Computed values

PBEsol predicts that W5Mo2N7 (P-6m2, no. 187) (+2% strain along the [0001] axis, no transverse cell relaxation) has a density of electronic states g(E) within roughly 0.4 eV on either side of the Fermi level of 0.536 states/eV per atom, a strain energy Es of 8.518 meV atom⁻¹ and a uniaxial stress σ (positive in tension) of 13.37 GPa.

vdW-DF2 gives NbMo3Se8 (Pmm2, no. 25) (-2.25% (001) biaxial strain, out-of-plane dimension fixed) (remark: doubtful) a density of electronic states g(E) within roughly 0.4 eV on either side of the Fermi level of 0.277 states/eV per atom.

BLYP predicts that RuIrO4 (P-421m, no. 113) (+3% (110) biaxial strain, out-of-plane dimension fixed) has a density of electronic states g(E) within roughly 0.4 eV on either side of the Fermi level of 0.525 states/eV per atom.

r2SCAN predicts that Nb3VC3Si (P3m1, no. 156) has a density of electronic states g(E) within roughly 0.4 eV on either side of the Fermi level of 0.474 states/eV per atom.

LDA predicts that PbSiCSn (P3m1) (at 4 GPa) has a density of electronic states g(E) within roughly 0.4 eV on either side of the Fermi level of 0.342 states/eV per atom.

LDA gives TiMo2ReS8 (Pmm2) (-0.5% biaxial strain in the (010) plane) a density of electronic states g(E) within roughly 0.4 eV on either side of the Fermi level of 0.452 states/eV per atom.

LAK gives Ti7C3N4 (I4mm, no. 107) (external pressure of 4.5 GPa) a density of electronic states g(E) within roughly 0.4 eV on either side of the Fermi level of 0.311 states/eV per atom.

r2SCAN predicts that ordered W0.125Mo0.875N (P3m1, no. 156) (+1% (0001) biaxial strain, out-of-plane dimension fixed) has a density of electronic states g(E) within roughly 0.4 eV on either side of the Fermi level of 0.358 states/eV per atom and a ⟨σ∥⟩ (tension positive) of 7.228 GPa.

Experiment gives MnTe (NiAs type, P63/mmc) an ordered moment of 5 μB (for Mn). PBEsol gives MnTe (Fm-3m, no. 225) (ferromagnetic configuration) a density of electronic states g(E) within roughly 0.4 eV on either side of the Fermi level of 0.756 states/eV per atom, a DOS spin polarization near EF of -36.94 % and a largest atomic spin magnetic moment of 3.939 μB.

r2SCAN predicts that W3Mo5N8 (P-3m1) (remark: doubtful: the cells may differ in a second way, such as a distortion that only some of them made, so their differences needn't come from the stated change) has a density of electronic states g(E) within roughly 0.4 eV on either side of the Fermi level of 0.427 states/eV per atom and a ΔE vs. Cm order of 30.50 meV atom⁻¹.

rSCAN gives HfTi2TaSi8 (Pm, no. 6) (external pressure of 8 GPa) a density of electronic states g(E) within roughly 0.4 eV on either side of the Fermi level of 0.317 states/eV per atom.

PBEsol gives V3Al2N (P4132, no. 213) ((001) plane strained biaxially by +1%) a density of electronic states g(E) within roughly 0.4 eV on either side of the Fermi level of 0.613 states/eV per atom, a strain energy Es of 2.841 meV atom⁻¹ and a ⟨σ∥⟩ (tension positive) of 3.880 GPa.

PBEsol gives In4YAs3N8 (P3m1, no. 156) (lattice parameters set to In4YSc3N8 values) a density of electronic states g(E) within roughly 0.4 eV on either side of the Fermi level of 0.124 states/eV per atom.

r2SCAN predicts that Sr2FeO3Cl (P4/nmm, no. 129) (ferromagnetic (100) planes stacked antiferromagnetically) (remark: doubtful) has a density of electronic states g(E) within roughly 0.4 eV on either side of the Fermi level of 0.109 states/eV per atom.

LDA gives C14 TiZn2 (P63/mmc) a density of electronic states g(E) within roughly 0.4 eV on either side of the Fermi level of 0.913 states/eV per atom, a DOS spin polarization near EF of -10.64 % and a largest atomic spin magnetic moment of 0.765 μB.

LDA predicts that PdCrO2 (C2/m, no. 12) (uniaxial [010] strain of -1.5%) (remark: doubtful: the average over energy may be far from the value at the Fermi level itself, and can even change the other way) has a density of electronic states g(E) within roughly 0.4 eV on either side of the Fermi level of 0.418 states/eV per atom.

PBE gives VNb2TaO8 (P2/m, no. 10) (uniaxial [100] strain of +2%) (remark: doubtful) a density of electronic states g(E) within roughly 0.4 eV on either side of the Fermi level of 0.568 states/eV per atom, a DOS spin polarization near EF of -3.27 %, a largest atomic spin magnetic moment of 0.197 μB and a strain energy Es of 1.951 meV atom⁻¹.

PBEsol gives HfZrTi2Si8 (C222, no. 21) (+1.2% [100]/[001] shear strain) a density of electronic states g(E) within roughly 0.4 eV on either side of the Fermi level of 0.342 states/eV per atom, a strain energy Es of 0.725 meV atom⁻¹ and a shear stress of 1.297 GPa.

optB88-vdW predicts that TiMo2NbS8 (P3m1, no. 156) (uniaxial [1-100] strain of -1%) has a density of electronic states g(E) within roughly 0.4 eV on either side of the Fermi level of 0.282 states/eV per atom, a strain energy Es of 0.917 meV atom⁻¹ and a uniaxial stress σ (positive in tension) of -1.647 GPa.

LDA gives Ce (Cmcm) a density of electronic states g(E) within roughly 0.4 eV on either side of the Fermi level of 2.901 states/eV per atom and an energy relative to fcc of 9.38 meV atom⁻¹.

LDA gives LaYRu6Sn4 (P6/mmm) a density of electronic states g(E) within roughly 0.4 eV on either side of the Fermi level of 1.144 states/eV per atom and a largest atomic spin magnetic moment of 0.000 μB.

PBEsol predicts that PbRe2O6 (R-3m, no. 166) has a density of electronic states g(E) within roughly 0.4 eV on either side of the Fermi level of 0.410 states/eV per atom.

PBEsol gives HfW2CN2 (P3m1) (at 2 GPa) a density of electronic states g(E) within roughly 0.4 eV on either side of the Fermi level of 0.449 states/eV per atom.

PBEsol gives ordered Zr0.5Ti4.5Ge3 (Amm2, no. 38) (external pressure of 9 GPa) a density of electronic states g(E) within roughly 0.4 eV on either side of the Fermi level of 0.666 states/eV per atom.

PBE gives TaWSSe3 (Pm, no. 6) (+3% strain along the [100] axis, no transverse cell relaxation) a density of electronic states g(E) within roughly 0.4 eV on either side of the Fermi level of 0.321 states/eV per atom.

PBEsol gives V3O4 (Fd-3m, no. 227) a density of electronic states g(E) within roughly 0.4 eV on either side of the Fermi level of 0.860 states/eV per atom, a DOS spin polarization near EF of 35.75 % and a largest atomic spin magnetic moment of 1.569 μB.

rSCAN predicts that H3Cu2O3Br (R-3m, no. 166) has a density of electronic states g(E) within roughly 0.4 eV on either side of the Fermi level of 0.419 states/eV per atom.

PW91 gives LiFe6Ga4 (R-3m, no. 166) ((0001) plane strained biaxially by -3%) a density of electronic states g(E) within roughly 0.4 eV on either side of the Fermi level of 0.561 states/eV per atom, a DOS spin polarization near EF of -24.23 % and a largest atomic spin magnetic moment of 1.931 μB.

PBEsol gives Mg5HgO6 (Cmmm, no. 65) a density of electronic states g(E) within roughly 0.4 eV on either side of the Fermi level of 0.024 states/eV per atom.

PBEsol gives NbWAl10 (R-3, no. 148) (uniaxial [0001] strain of +2%) a density of electronic states g(E) within roughly 0.4 eV on either side of the Fermi level of 0.237 states/eV per atom, a strain energy Es of 4.644 meV atom⁻¹ and a uniaxial stress σ (positive in tension) of 4.698 GPa.

r2SCAN predicts that MnP-type FeAs (Pnma, no. 62) (remark: doubtful: the average over energy may be far from the value at the Fermi level itself, and can even change the other way) has a density of electronic states g(E) within roughly 0.4 eV on either side of the Fermi level of 0.243 states/eV per atom.

PBE gives AgCu4As3S4 (Pm, no. 6) ((001) plane strained biaxially by -0.75%) a density of electronic states g(E) within roughly 0.4 eV on either side of the Fermi level of 0.324 states/eV per atom, a strain energy Es of 0.644 meV atom⁻¹ and a ⟨σ∥⟩ (tension positive) of -0.660 GPa.